{"compound": "beta-gallia", "system": "Ca substituting for Ga, octahedral Ga site, charge -1, no free-carrier scattering, 1e20 defects/cm³", "method": "HSE06 (partly with r²SCAN force constants) + T-matrix and Boltzmann transport", "remark": "the same calculation in r2SCAN missed its lab check on dopants that give free carriers; the defect's scattering is probably a little low", "mean phonon-defect scattering rate from the force-constant change alone (1.5 THz) [ns⁻¹]": 1.2, "mean phonon-defect scattering rate from the force-constant change alone (2 THz) [ns⁻¹]": 5.1, "mean phonon-defect scattering rate from the force-constant change alone (3 THz) [ns⁻¹]": 51, "mean phonon-defect scattering rate from the force-constant change alone (4 THz) [ns⁻¹]": 56, "mean phonon-defect scattering rate from the force-constant change alone (6 THz) [ns⁻¹]": 47}
{"compound": "zinc-blende Ge0.5Si0.5", "space_group": "F-43m", "system": "Nb substituting for Ge, ordered model, charge -1, 2 unpaired electrons, no free-carrier scattering, 1e20 defects/cm³", "method": "HSE06 (partly with r²SCAN force constants) + T-matrix and Boltzmann transport", "remark": "the same calculation in r2SCAN missed its lab check on dopants that give free carriers; leaves out scattering by the defect's spin or reorientation; from a small supercell, whose images affect the defect strongly; the real, disordered material conducts heat much less well", "mean phonon-defect scattering rate from the force-constant change alone (0.5 THz) [ns⁻¹]": 0.036, "mean phonon-defect scattering rate from the force-constant change alone (1 THz) [ns⁻¹]": 0.61, "mean phonon-defect scattering rate from the force-constant change alone (1.5 THz) [ns⁻¹]": 3.7, "mean phonon-defect scattering rate from the force-constant change alone (2 THz) [ns⁻¹]": 19, "mean phonon-defect scattering rate from the force-constant change alone (3 THz) [ns⁻¹]": 140, "mean phonon-defect scattering rate from the force-constant change alone (4 THz) [ns⁻¹]": 71}
{"compound": "carbon (C)", "space_group": "Fd-3m", "system": "substitutional B dopant, neutral, 1 unpaired electron, 1e20 defects/cm³", "method": "r²SCAN + T-matrix and Boltzmann transport", "remark": "this method missed its lab check; leaves out scattering by the defect's spin or reorientation; the change in the bonds probably reaches beyond the atoms calculated; rough, as its electronic state depends on the k-points; the force constants are rough; sensitive to a small gap between the defect's levels", "mean phonon-defect scattering rate from the force-constant change alone (4 THz) [ns⁻¹]": 0.18, "mean phonon-defect scattering rate from the force-constant change alone (6 THz) [ns⁻¹]": 0.82, "mean phonon-defect scattering rate from the force-constant change alone (8 THz) [ns⁻¹]": 2.4, "mean phonon-defect scattering rate from the force-constant change alone (12 THz) [ns⁻¹]": 11, "mean phonon-defect scattering rate from the force-constant change alone (16 THz) [ns⁻¹]": 60, "mean phonon-defect scattering rate from the force-constant change alone (24 THz) [ns⁻¹]": 49}
{"compound": "4H-carborundum", "system": "Y substituting for Si, 4H polytype, quasi-cubic (k) Si site, charge -1, no free-carrier scattering, 1e20 defects/cm³", "method": "HSE06 (partly with r²SCAN force constants) + T-matrix and Boltzmann transport", "remark": "the same calculation in r2SCAN missed its lab check on dopants that give free carriers; the defect's scattering is probably a little low; from a small supercell, whose images affect the defect strongly", "mean phonon-defect scattering rate from the force-constant change alone (2 THz) [ns⁻¹]": 0.54, "mean phonon-defect scattering rate from the force-constant change alone (3 THz) [ns⁻¹]": 3.6, "mean phonon-defect scattering rate from the force-constant change alone (4 THz) [ns⁻¹]": 21, "mean phonon-defect scattering rate from the force-constant change alone (6 THz) [ns⁻¹]": 350, "mean phonon-defect scattering rate from the force-constant change alone (8 THz) [ns⁻¹]": 120, "mean phonon-defect scattering rate from the force-constant change alone (12 THz) [ns⁻¹]": 54}
{"compound": "monoclinic HfO2", "space_group": "P21/c", "system": "Na on Hf's site, charge -3, no free-carrier scattering, 1e20 defects/cm³", "method": "r²SCAN + T-matrix and Boltzmann transport", "remark": "this method missed its lab check on dopants that give free carriers; the defect's scattering is probably a little low; the host's anharmonic force constants fit less well than usual", "mean phonon-defect scattering rate from the force-constant change alone (1.5 THz) [ns⁻¹]": 7.7, "mean phonon-defect scattering rate from the force-constant change alone (2 THz) [ns⁻¹]": 46, "mean phonon-defect scattering rate from the force-constant change alone (3 THz) [ns⁻¹]": 110, "mean phonon-defect scattering rate from the force-constant change alone (4 THz) [ns⁻¹]": 86, "mean phonon-defect scattering rate from the force-constant change alone (6 THz) [ns⁻¹]": 110, "mean phonon-defect scattering rate from the force-constant change alone (8 THz) [ns⁻¹]": 100}
{"compound": "wurtzite zinc monoxide", "system": "interstitial H atom, charge +1, no free-carrier scattering, 1e20 defects/cm³", "method": "HSE06 (partly with r²SCAN force constants) + T-matrix and Boltzmann transport", "remark": "the same calculation in r2SCAN missed its lab check on dopants that give free carriers; the defect's scattering is probably a little low; the longest shear waves are probably too slow; rough, as an atom is too loosely held to be harmonic", "mean phonon-defect scattering rate from the force-constant change alone (0.5 THz) [ns⁻¹]": 0.17, "mean phonon-defect scattering rate from the force-constant change alone (1 THz) [ns⁻¹]": 3.7}
{"compound": "2H-aluminium nitride", "system": "Se substituting for N, charge -1, no free-carrier scattering, 1e20 defects/cm³", "method": "PBEsol (partly with r²SCAN force constants) + T-matrix and Boltzmann transport", "remark": "the same calculation in r2SCAN missed its lab check on dopants that give free carriers; the defect's scattering is probably a little low", "mean phonon-defect scattering rate from the force-constant change alone (2 THz) [ns⁻¹]": 0.70, "mean phonon-defect scattering rate from the force-constant change alone (3 THz) [ns⁻¹]": 3.9, "mean phonon-defect scattering rate from the force-constant change alone (4 THz) [ns⁻¹]": 15, "mean phonon-defect scattering rate from the force-constant change alone (6 THz) [ns⁻¹]": 160, "mean phonon-defect scattering rate from the force-constant change alone (8 THz) [ns⁻¹]": 180, "mean phonon-defect scattering rate from the force-constant change alone (12 THz) [ns⁻¹]": 120}
{"compound": "zinc-blende boron monoarsenide", "system": "S substituting for As, charge +1, no free-carrier scattering, 1e20 defects/cm³", "method": "PBEsol (partly with r²SCAN force constants) + T-matrix and Boltzmann transport", "remark": "the same calculation in r2SCAN missed its lab check on dopants that give free carriers", "mean phonon-defect scattering rate from the force-constant change alone (1.5 THz) [ns⁻¹]": 0.0086, "mean phonon-defect scattering rate from the force-constant change alone (2 THz) [ns⁻¹]": 0.025, "mean phonon-defect scattering rate from the force-constant change alone (3 THz) [ns⁻¹]": 0.12, "mean phonon-defect scattering rate from the force-constant change alone (4 THz) [ns⁻¹]": 1.0, "mean phonon-defect scattering rate from the force-constant change alone (6 THz) [ns⁻¹]": 4.6, "mean phonon-defect scattering rate from the force-constant change alone (8 THz) [ns⁻¹]": 29}
{"compound": "beta-trisilicon tetranitride", "space_group": "P63/m", "system": "interstitial B atom, charge +1, no free-carrier scattering, 1e20 defects/cm³", "method": "r²SCAN + T-matrix and Boltzmann transport", "remark": "this method missed its lab check on dopants that give free carriers; the defect's scattering is probably a little low; this method makes the pure crystal's conductivity far too high", "mean phonon-defect scattering rate from the force-constant change alone (2 THz) [ns⁻¹]": 0.79, "mean phonon-defect scattering rate from the force-constant change alone (3 THz) [ns⁻¹]": 14, "mean phonon-defect scattering rate from the force-constant change alone (4 THz) [ns⁻¹]": 14, "mean phonon-defect scattering rate from the force-constant change alone (6 THz) [ns⁻¹]": 100, "mean phonon-defect scattering rate from the force-constant change alone (8 THz) [ns⁻¹]": 110, "mean phonon-defect scattering rate from the force-constant change alone (12 THz) [ns⁻¹]": 130}
{"compound": "IGZO (ZnInGaO4)", "space_group": "R3m", "system": "vanadium substituting for In, ordered model, charge +2, no free-carrier scattering, 1e20 defects/cm³", "method": "HSE06 (partly with r²SCAN force constants) + T-matrix and Boltzmann transport", "remark": "the same calculation in r2SCAN missed its lab check on dopants that give free carriers; the defect's scattering is probably a little low; the change in the bonds probably reaches beyond the atoms calculated; the real, disordered material conducts heat much less well", "mean phonon-defect scattering rate from the force-constant change alone (0.5 THz) [ns⁻¹]": 0.078, "mean phonon-defect scattering rate from the force-constant change alone (1 THz) [ns⁻¹]": 1.1, "mean phonon-defect scattering rate from the force-constant change alone (1.5 THz) [ns⁻¹]": 6.5, "mean phonon-defect scattering rate from the force-constant change alone (2 THz) [ns⁻¹]": 27, "mean phonon-defect scattering rate from the force-constant change alone (3 THz) [ns⁻¹]": 100, "mean phonon-defect scattering rate from the force-constant change alone (4 THz) [ns⁻¹]": 110}
{"compound": "zinc-blende boron monophosphide", "space_group": "F-43m", "system": "Si substituting for P, charge -1, no free-carrier scattering, 1e20 defects/cm³", "method": "r²SCAN + T-matrix and Boltzmann transport", "remark": "this method missed its lab check on dopants that give free carriers; the change in the bonds probably reaches beyond the atoms calculated", "mean phonon-defect scattering rate from the force-constant change alone (1.5 THz) [ns⁻¹]": 0.0013, "mean phonon-defect scattering rate from the force-constant change alone (2 THz) [ns⁻¹]": 0.0040, "mean phonon-defect scattering rate from the force-constant change alone (3 THz) [ns⁻¹]": 0.021, "mean phonon-defect scattering rate from the force-constant change alone (4 THz) [ns⁻¹]": 0.076, "mean phonon-defect scattering rate from the force-constant change alone (6 THz) [ns⁻¹]": 0.93, "mean phonon-defect scattering rate from the force-constant change alone (8 THz) [ns⁻¹]": 8.2}
{"compound": "cubic gallium monoarsenide", "system": "interstitial P atom, charge +1, no free-carrier scattering, 1e20 defects/cm³", "method": "HSE06 (partly with r²SCAN force constants) + T-matrix and Boltzmann transport", "remark": "the same calculation in r2SCAN missed its lab check on dopants that give free carriers; the defect's scattering is probably a little low; from a small supercell, whose images affect the defect strongly", "mean phonon-defect scattering rate from the force-constant change alone (0.5 THz) [ns⁻¹]": 0.39, "mean phonon-defect scattering rate from the force-constant change alone (1 THz) [ns⁻¹]": 16, "mean phonon-defect scattering rate from the force-constant change alone (1.5 THz) [ns⁻¹]": 99, "mean phonon-defect scattering rate from the force-constant change alone (2 THz) [ns⁻¹]": 74, "mean phonon-defect scattering rate from the force-constant change alone (3 THz) [ns⁻¹]": 67, "mean phonon-defect scattering rate from the force-constant change alone (4 THz) [ns⁻¹]": 21}